Relaxed structures from a DFT study of these cases:
- tricarbonyl(1,3-cyclohexadiene)ruthenium adsorbed on a disordered RuO2 layer on Ru(0001), with 3.8 OH per nm² (a model of ruthenium's native oxide)
- the reaction Ru(chd)(CO)3 → RuC9H8O3* (in which its C bonds to the surface's O; Ru(chd)(CO)3 = tricarbonyl(1,3-cyclohexadiene)ruthenium) on a disordered RuO2 layer on Ru(0001), with 3.8 OH per nm² (a model of ruthenium's native oxide)
- the reaction Ru(chd)(CO)3 → Ru(chd)(CO)2* + CO (Ru(chd)(CO)3 = tricarbonyl(1,3-cyclohexadiene)ruthenium) on a disordered RuO2 layer on Ru(0001), with 3.8 OH per nm² (a model of ruthenium's native oxide)
- the reaction Ru(chd)(CO)3 → Ru(chd)(CO)2* + CO* (Ru(chd)(CO)3 = tricarbonyl(1,3-cyclohexadiene)ruthenium) on a disordered RuO2 layer on Ru(0001), with 3.8 OH per nm² (a model of ruthenium's native oxide)
- the reaction Ru(chd)(CO)3 → C9H7O3Ru* + H* (by C-H scission; Ru(chd)(CO)3 = tricarbonyl(1,3-cyclohexadiene)ruthenium) on a disordered RuO2 layer on Ru(0001), with 3.8 OH per nm² (a model of ruthenium's native oxide)
- the reaction O-H* + Ru(chd)(CO)3 → O-Ru(CO)3(chd·H)* (Ru(chd)(CO)3 = tricarbonyl(1,3-cyclohexadiene)ruthenium) on a disordered RuO2 layer on Ru(0001), with 3.8 OH per nm² (a model of ruthenium's native oxide)
- the reaction Ru(chd)(CO)3 → Ru(CO)3* + chd* (Ru(chd)(CO)3 = tricarbonyl(1,3-cyclohexadiene)ruthenium) on a disordered RuO2 layer on Ru(0001), with 3.8 OH per nm² (a model of ruthenium's native oxide)

They can include metastable forms and reference structures, such as a clean host or a free molecule. Learned potentials proposed many of the starting structures, and made any amorphous part.

A slab (C8H14O37Ru92, net moment 4.1 μB), relaxed in r2SCAN+rVV10 with the first 25 atoms held:
151
Lattice="13.485 0 0 -6.7425 11.6784 0 0 0 30" pbc="T T F"
Ru 1.348 0.779 6
Ru 4.045 0.779 6
Ru 6.742 0.779 6
Ru 9.44 0.779 6
Ru 12.136 0.779 6
Ru 0 3.114 6
Ru 2.697 3.114 6
Ru 5.394 3.114 6
Ru 8.091 3.114 6
Ru 10.788 3.114 6
Ru -1.348 5.45 6
Ru 1.348 5.45 6
Ru 4.045 5.45 6
Ru 6.742 5.45 6
Ru 9.44 5.45 6
Ru -2.697 7.786 6
Ru 0 7.786 6
Ru 2.697 7.786 6
Ru 5.394 7.786 6
Ru 8.091 7.786 6
Ru -4.045 10.121 6
Ru -1.348 10.121 6
Ru 1.348 10.121 6
Ru 4.045 10.121 6
Ru 6.742 10.121 6
Ru 5.388 1.565 8.025
Ru 1.34 3.899 8.024
Ru 6.747 3.875 8.042
Ru 9.422 3.876 8.035
Ru -2.673 6.219 8.031
Ru -0.028 6.242 8.041
Ru 2.725 6.239 8.045
Ru 8.088 6.244 8.038
Ru -4.041 8.544 8.043
Ru -1.352 8.563 8.044
Ru 1.349 8.567 8.031
Ru 6.746 8.555 8.017
Ru -5.369 10.917 8.033
Ru -2.707 10.893 8.035
Ru 0.012 1.535 8.074
Ru 10.781 1.532 8.088
Ru 2.669 1.561 8.067
Ru 8.102 1.554 8.084
Ru -1.359 3.901 8.062
Ru 4.044 3.903 8.053
Ru 5.396 6.224 8.054
Ru 4.07 8.599 8.068
Ru -0.003 10.897 8.057
Ru 2.717 10.89 8.101
Ru 5.392 10.912 8.056
Ru 9.433 5.413 10.038
Ru 1.346 5.525 10.02
Ru 6.832 10.239 10.044
Ru 6.668 0.747 10.104
Ru 4.042 0.872 10.103
Ru 5.376 3.09 10.111
Ru 10.738 3.09 10.072
Ru -0.021 3.181 10.073
Ru 2.625 3.175 10.117
Ru 6.762 5.404 10.076
Ru 4.083 5.467 10.142
Ru -2.696 7.716 10.093
Ru 5.42 7.72 10.137
Ru -0.023 7.805 10.109
Ru 2.769 7.8 10.094
Ru 8.162 7.784 10.132
Ru -3.97 10.05 10.111
Ru 1.247 10.028 10.133
Ru -1.305 10.123 10.13
Ru 1.322 0.83 10.238
Ru 9.422 0.854 10.245
Ru 12.184 0.852 10.2
Ru 8.114 3.034 10.18
Ru -1.298 5.441 10.258
Ru 4.243 10.077 10.285
O 2.582 10.743 11.401
O -0.629 4.179 11.782
O 8.852 2.153 11.915
O 9.46 4.99 11.946
O -2.793 9.776 11.856
O 6.489 0.532 12.012
O 4.02 1.305 11.983
O 6.693 5.106 12.042
O 1.158 6.039 11.976
O 12.099 1.239 12.133
O 2.32 3.456 12.089
O 5.597 7.505 12.063
O 8.447 7.631 12.146
O 2.944 7.939 12.076
Ru 6.829 8.961 12.239
O 5.112 10.043 12.223
O 1.372 1.049 12.257
Ru 6.562 11.428 12.32
Ru -3.881 11.494 12.341
Ru 4.192 3.24 12.397
O 4.104 5.295 12.361
Ru 1.628 9.321 12.636
Ru 6.928 2.34 12.663
Ru -0.337 7.391 12.652
Ru -3.024 7.903 12.656
Ru -0.881 10.346 12.746
Ru -2.215 5.301 12.787
O -5.387 10.28 12.902
Ru 0.899 4.479 13.125
Ru 8.124 5.794 13.142
Ru 2.612 6.422 13.247
Ru 5.677 6.074 13.433
O -1.466 8.609 13.595
O 5.349 2.651 13.671
O 10.966 3.599 13.712
O 7.889 3.925 13.759
O -0.555 5.726 13.778
O -3.466 6.38 13.821
O 1.222 7.795 13.809
O 0.698 10.504 13.775
O -2.452 11.232 13.876
O 0.253 3.003 13.977
H 7.747 0.443 14.063
H 4.591 0.452 14.094
O 10.449 0.933 14.136
Ru 9.279 2.568 14.105
Ru 12.134 2.009 14.191
O 7.62 1.398 14.305
O 7.156 6.955 14.317
O 13.087 0.18 14.387
O 4.177 7.002 14.473
O 2.285 4.862 14.58
H 0.501 0.302 14.721
H 6.226 4.209 14.898
O 5.535 4.889 14.93
H 4.139 6.473 15.286
H 1.807 5.146 15.371
H 4.105 10.11 15.524
C 9.183 3.071 15.895
H 1.698 10.693 15.948
Ru 10.423 1.163 16.027
C -1.166 2.35 16.026
C 3.844 10.708 16.392
C 2.475 11.086 16.596
O 8.813 3.695 16.807
O -0.6 2.74 16.97
H 5.866 11.092 16.964
C 4.827 11.28 17.204
C 8.943 0.474 17.462
H 7.943 0.888 17.507
H 10.428 1.953 17.925
C 9.997 1.004 18.391
C 11.185 0.067 18.591
H 12.006 0.616 19.05
H 4.197 10.898 19.239
H 9.563 1.419 19.304

A slab (C9H14O38Ru92, net moment 2.9 μB), relaxed in r2SCAN+rVV10 with the first 25 atoms held:
153
Lattice="13.485 0 0 -6.7425 11.6784 0 0 0 30" pbc="T T F"
Ru 1.348 0.779 6
Ru 4.045 0.779 6
Ru 6.742 0.779 6
Ru 9.44 0.779 6
Ru 12.136 0.779 6
Ru 0 3.114 6
Ru 2.697 3.114 6
Ru 5.394 3.114 6
Ru 8.091 3.114 6
Ru 10.788 3.114 6
Ru -1.348 5.45 6
Ru 1.348 5.45 6
Ru 4.045 5.45 6
Ru 6.742 5.45 6
Ru 9.44 5.45 6
Ru -2.697 7.786 6
Ru 0 7.786 6
Ru 2.697 7.786 6
Ru 5.394 7.786 6
Ru 8.091 7.786 6
Ru -4.045 10.121 6
Ru -1.348 10.121 6
Ru 1.348 10.121 6
Ru 4.045 10.121 6
Ru 6.742 10.121 6
Ru 5.387 1.563 8.026
Ru 1.341 3.899 8.03
Ru 6.749 3.871 8.048
Ru 9.425 3.874 8.027
Ru -2.674 6.222 8.026
Ru -0.026 6.241 8.042
Ru 2.723 6.236 8.049
Ru 8.085 6.243 8.036
Ru -4.043 8.546 8.043
Ru -1.351 8.566 8.045
Ru 1.349 8.566 8.033
Ru 6.744 8.556 8.017
Ru -5.372 10.917 8.031
Ru -2.707 10.894 8.037
Ru 0.01 1.542 8.068
Ru 10.782 1.532 8.077
Ru 2.672 1.567 8.072
Ru 8.102 1.553 8.081
Ru -1.358 3.899 8.062
Ru 4.044 3.901 8.056
Ru 5.398 6.221 8.056
Ru 4.069 8.593 8.07
Ru -0.005 10.895 8.058
Ru 2.714 10.885 8.096
Ru 5.392 10.908 8.051
Ru 9.437 5.417 10.027
Ru 1.34 5.524 10.034
Ru 6.825 10.243 10.044
Ru 6.675 0.745 10.103
Ru 4.04 0.87 10.109
Ru 5.392 3.086 10.114
Ru 10.738 3.084 10.065
Ru -0.027 3.179 10.078
Ru 2.619 3.17 10.147
Ru 6.764 5.401 10.082
Ru 4.087 5.466 10.148
Ru -2.699 7.723 10.091
Ru 5.42 7.712 10.145
Ru -0.021 7.8 10.112
Ru 2.764 7.794 10.1
Ru 8.157 7.784 10.131
Ru 1.244 10.027 10.135
Ru -3.98 10.06 10.11
Ru -1.309 10.127 10.14
Ru 1.32 0.83 10.21
Ru 12.175 0.832 10.184
Ru 9.432 0.855 10.23
Ru 8.108 3.028 10.186
Ru -1.303 5.451 10.237
Ru 4.239 10.067 10.279
O 2.585 10.742 11.392
O -0.696 4.205 11.784
O -2.795 9.816 11.848
O 8.985 2.144 11.902
O 9.502 5.038 11.934
O 6.521 0.541 12.009
O 4.012 1.306 11.991
O 1.156 6.019 11.997
O 11.973 1.189 12.092
O 2.272 3.436 12.102
O 6.714 5.081 12.055
O 5.608 7.493 12.073
O 8.432 7.643 12.149
O 2.953 7.928 12.079
O 1.327 1.046 12.227
Ru 6.81 8.976 12.234
O 5.082 10.029 12.223
Ru 6.51 11.446 12.324
Ru 4.156 3.255 12.379
O 4.105 5.294 12.367
Ru -3.914 11.511 12.354
Ru 7.029 2.348 12.623
Ru -3.031 7.951 12.643
Ru 1.643 9.323 12.637
Ru -0.322 7.41 12.661
Ru -2.199 5.397 12.775
Ru -0.863 10.376 12.75
O -5.423 10.298 12.904
Ru 0.835 4.455 13.144
Ru 8.156 5.799 13.137
Ru 2.625 6.416 13.252
Ru 5.705 6.056 13.441
O 5.439 2.715 13.555
O -1.46 8.637 13.581
O 8.026 3.878 13.699
O -0.542 5.765 13.792
O -3.473 6.448 13.818
O 1.242 7.795 13.806
O 0.72 10.516 13.763
O 0.121 2.947 13.944
O 11.002 3.807 13.871
O -2.461 11.229 13.866
H 4.563 0.442 14.129
H 7.87 0.469 14.059
Ru 9.472 2.559 14.106
Ru 11.984 2.08 14.192
O 13.034 0.31 14.328
O 7.763 1.434 14.258
O 7.17 6.937 14.328
O 10.398 0.859 14.442
O 4.2 6.975 14.476
O 2.249 4.842 14.568
H 5.686 11.339 14.724
H 6.287 4.208 14.933
O 5.569 4.86 14.927
H 3.711 9.468 15.21
H 4.158 6.469 15.302
H 1.801 5.113 15.381
H 6.08 9.091 15.605
C 9.184 3.201 15.925
C 4.227 10.016 15.991
C 12.106 2.323 16.161
C 5.539 9.817 16.208
Ru 10.29 1.486 16.4
O 8.618 4.046 16.491
H 2.367 10.881 16.747
H 6.739 11.49 16.679
C 3.452 10.907 16.846
O -0.57 2.737 16.906
C 6.304 10.63 17.207
H 7.157 10.063 17.585
C 4.025 11.445 17.99
C 10.15 2.257 18.102
C 5.436 11.12 18.369
H 10.109 0.027 18.81
H 12.654 0.29 18.866
O 10.092 2.769 19.126
H 5.355 10.333 19.133

A slab (H6O35Ru91, net moment 5.9 μB), relaxed in r2SCAN+rVV10 with the first 25 atoms held:
132
Lattice="13.485 0 0 -6.7425 11.6784 0 0 0 30" pbc="T T F"
Ru 1.348 0.779 6
Ru 4.045 0.779 6
Ru 6.742 0.779 6
Ru 9.44 0.779 6
Ru 12.136 0.779 6
Ru 0 3.114 6
Ru 2.697 3.114 6
Ru 5.394 3.114 6
Ru 8.091 3.114 6
Ru 10.788 3.114 6
Ru -1.348 5.45 6
Ru 1.348 5.45 6
Ru 4.045 5.45 6
Ru 6.742 5.45 6
Ru 9.44 5.45 6
Ru -2.697 7.786 6
Ru 0 7.786 6
Ru 2.697 7.786 6
Ru 5.394 7.786 6
Ru 8.091 7.786 6
Ru -4.045 10.121 6
Ru -1.348 10.121 6
Ru 1.348 10.121 6
Ru 4.045 10.121 6
Ru 6.742 10.121 6
Ru 5.386 1.56 8.025
Ru 1.344 3.895 8.034
Ru 6.745 3.875 8.046
Ru 9.422 3.876 8.025
Ru -2.676 6.224 8.021
Ru -0.02 6.24 8.037
Ru 8.083 6.243 8.034
Ru -4.042 8.547 8.042
Ru -1.349 8.567 8.046
Ru 1.351 8.567 8.034
Ru 6.746 8.56 8.02
Ru -5.374 10.916 8.038
Ru -2.707 10.892 8.039
Ru 0.007 1.538 8.073
Ru 8.098 1.548 8.069
Ru 10.783 1.537 8.074
Ru 2.672 1.569 8.079
Ru -1.356 3.893 8.061
Ru 4.042 3.899 8.058
Ru 2.727 6.237 8.05
Ru 5.4 6.219 8.056
Ru 4.072 8.595 8.067
Ru -0.005 10.893 8.059
Ru 2.712 10.883 8.094
Ru 5.391 10.918 8.074
Ru 9.44 5.42 10.019
Ru 1.343 5.525 10.027
Ru 6.678 0.75 10.102
Ru 4.044 0.87 10.115
Ru 8.103 3.034 10.147
Ru 5.39 3.086 10.109
Ru 10.739 3.087 10.058
Ru -0.024 3.185 10.082
Ru 6.767 5.396 10.088
Ru 4.095 5.465 10.149
Ru -2.693 7.725 10.087
Ru 5.423 7.703 10.141
Ru -0.019 7.796 10.11
Ru 2.773 7.794 10.1
Ru 8.162 7.776 10.128
Ru 1.246 10.029 10.14
Ru -3.99 10.058 10.107
Ru -1.306 10.125 10.148
Ru 6.823 10.256 10.061
Ru 1.315 0.829 10.219
Ru 9.434 0.85 10.207
Ru 12.174 0.815 10.195
Ru 2.624 3.175 10.159
Ru -1.307 5.439 10.183
Ru 4.25 10.061 10.284
O 2.599 10.751 11.391
O -0.611 4.23 11.785
O -2.758 9.825 11.832
O 8.988 2.163 11.868
O 9.506 5.052 11.924
O 6.547 0.54 12.017
O 4.023 1.31 11.997
O 1.179 6.061 11.988
O 2.282 3.439 12.109
O 6.75 5.052 12.07
O 5.635 7.458 12.062
O 8.443 7.63 12.146
O 2.979 7.925 12.079
O 1.326 1.016 12.249
O 11.933 1.143 12.234
Ru 6.818 8.948 12.243
O 5.087 9.991 12.232
Ru 4.17 3.244 12.392
O 4.123 5.286 12.374
Ru 6.535 11.383 12.378
Ru -3.892 11.503 12.352
Ru -3.02 7.969 12.645
Ru 1.677 9.326 12.641
Ru 7.057 2.303 12.707
Ru -2.165 5.452 12.725
Ru -0.3 7.453 12.668
Ru -0.835 10.374 12.751
O -5.388 10.268 12.893
Ru 8.18 5.799 13.149
Ru 0.865 4.521 13.151
Ru 2.639 6.421 13.258
Ru 5.729 6.042 13.448
O 11.032 3.721 13.547
O 5.459 2.71 13.588
O -1.453 8.651 13.596
O 8.058 3.894 13.802
O -0.54 5.798 13.785
O -3.441 6.444 13.81
O 1.271 7.805 13.813
O 0.745 10.512 13.765
Ru 12.101 2.069 13.919
Ru 9.491 2.596 13.892
O -2.439 11.221 13.856
O 0.177 2.973 14.02
H 4.574 0.428 14.143
H 7.917 0.401 14.124
O 7.902 1.382 14.275
O 7.184 6.937 14.33
O 12.95 0.26 14.399
O 4.223 6.99 14.452
O 2.263 4.885 14.604
H 6.147 4.108 14.91
H 5.565 11.389 14.868
O 5.562 4.877 14.954
O 10.688 1.84 15.121
H 4.18 6.527 15.303
H 1.821 5.2 15.405
